At the PBEsol level, Ta3Li2N5 (100) (C2/m, no. 12) (9.7-Å-thick slab) shows a surface formation energy of 1.82 J/m².
According to r2SCAN, Ni2PtCo3 (001) (I4_1/amd, no. 141) (10.5-Å-thick slab) has a surface formation energy of 2.58 J/m².
According to SevenNet-l3i5 (machine-learned potential), Al3CuCo (11-20) (R3m, no. 160) (4.1-Å-thick slab) has a surface formation energy of 1.23 J/m².
At the PBEsol level, TlRuF6 (11-20) (R-3m, no. 166) (7.7-Å-thick slab) shows a surface formation energy of 0.05 J/m².
At the r2SCAN level, Mo2Y2Ge2C (100) (C2/m, no. 12) (13.7-Å-thick slab) shows a surface formation energy of 2.36 J/m².
According to r2SCAN+SOC, CuScSe2 (110) (C2/m, no. 12) (11.1-Å-thick slab) (remark: doubtful: it includes the strain energy of another functional's geometry) has a surface formation energy of 0.61 J/m².
Experiment gives Nb (Im-3m) a mean surface energy of 2.1 J/m² (high temperature, printed temperature unit doubtful). At the HSE12s+SOC level, the (001) face of niobium metal (Nb) (Cccm, no. 66) (21.6-Å-thick slab) (remark: doubtful: it includes the strain energy of another functional's geometry) shows a surface formation energy of 2.25 J/m².
According to SOGGA, ScMg4Se5 (001) (I4/mmm, no. 139) (13.7-Å-thick slab) (remark: doubtful: it includes the strain energy of another functional's geometry) has a surface formation energy of 0.45 J/m².
According to HSE06, Zn2Zr4S (100) (C2/m, no. 12) (4.4-Å-thick slab) (remark: doubtful: it includes the strain energy of another functional's geometry) has a surface formation energy of 1.78 J/m².
According to r2SCAN+SOC, Bi2Pd5Sr (001) (Immm, no. 71) (11.5-Å-thick slab) (remark: doubtful: it includes the strain energy of another functional's geometry) has a surface formation energy of 0.87 J/m².
According to PET-OMat-S (machine-learned potential), the (010) surface of W2MoVO8 (Cmmm) (10.2 Å film) has a surface formation energy of 0.93 J/m².
According to SevenNet-0 (machine-learned potential), Al3Ni2CoRu2 (11-20) (R3m, no. 160) (8.2-Å-thick slab) has a surface formation energy of 1.86 J/m².
At the SevenNet-l3i5 (machine-learned potential) level, Cu2NiMg4 (0001) (R-3m, no. 166) (14.0-Å-thick slab) shows a surface formation energy of 0.66 J/m².
According to PBEsol, TiZr2N2 (010) (C2/m, no. 12) (9.2-Å-thick slab) has a surface formation energy of 1.78 J/m².
According to vdW-DF2, ZnRu5Nb4 (110) (P4/mmm, no. 123) (8.9-Å-thick slab) (remark: doubtful: it includes the strain energy of another functional's geometry) has a surface formation energy of 1.45 J/m².
At the TM level, the (001) surface of MoPd12 (Im-3) (3.7 Å film) (remark: doubtful: it includes the strain energy of another functional's geometry) shows a surface formation energy of 2.26 J/m².
According to r2SCAN+D3(BJ), Zn2AgPd (110) (Fm-3m, no. 225) (8.7-Å-thick slab) has a surface formation energy of 1.50 J/m².
According to PBEsol, Mg2CaAsSb (11-20) (P3m1, no. 156) (9.0-Å-thick slab) has a surface formation energy of 0.74 J/m².
According to PET-MAD-S 1.6 (machine-learned potential), Cu2Si (10-10) (P-62m, no. 189) (15.9-Å-thick slab) has a surface formation energy of 1.25 J/m².
According to HSE06, Sn2Ta (101) (I4/mcm, no. 140) (8.6-Å-thick slab) (remark: doubtful: it includes the strain energy of another functional's geometry) has a surface formation energy of 1.12 J/m².
According to MACE-MPA-0 (machine-learned potential), Co3Mn2Ta (010) (Cmmm, no. 65) (12.3-Å-thick slab) has a surface formation energy of 2.08 J/m².
At the MACE-MPA-0 (machine-learned potential) level, PtNi2F8 (001) (C2/m, no. 12) (8.3-Å-thick slab) (remark: not the ground state) shows a surface formation energy of 0.23 J/m².
According to r2SCAN, the (11-20) surface of Sr2CuGa (R3m) (8.7 Å film) has a surface formation energy of 0.67 J/m².
According to r2SCAN, the (11-20) surface of Ba2NiGe (R3m) (4.3 Å film) has a surface formation energy of 0.53 J/m².
According to PBEsol, Ti6C5O (010) (C2/m, no. 12) (13.6-Å-thick slab) has a surface formation energy of 4.25 J/m².
At the MACE-MPA-0 (machine-learned potential) level, AlZnLa (001) (C2/m, no. 12) (10.9-Å-thick slab) shows a surface formation energy of 0.69 J/m².
According to SevenNet-l3i5 (machine-learned potential), the (100) face of strontium lanthanum gallate (SrLaGaO4) (I4mm, no. 107) (3.8-Å-thick slab) has a surface formation energy of 0.76 J/m².
According to EAM (force field), AlTa3 (001) (Cmcm, no. 63) (7.0-Å-thick slab) has a surface formation energy of 1.65 J/m².
At the HSE06 level, the (110) surface of Sc3CuO (Cmcm) (12.5 Å film) (remark: doubtful: it includes the strain energy of another functional's geometry) shows a surface formation energy of 1.42 J/m².
At the vdW-DF-C09 level, In4IrLa (001) (Pmma, no. 51) (22.3-Å-thick slab) (remark: doubtful: it includes the strain energy of another functional's geometry) shows a surface formation energy of 1.15 J/m².
According to r2SCAN, TlNa4I5 (010) (Immm, no. 71) (6.6-Å-thick slab) has a surface formation energy of 0.10 J/m².
According to r2SCAN, the (11-20) surface of CsO3Cl (R3m) (12.7 Å film) has a surface formation energy of 0.18 J/m².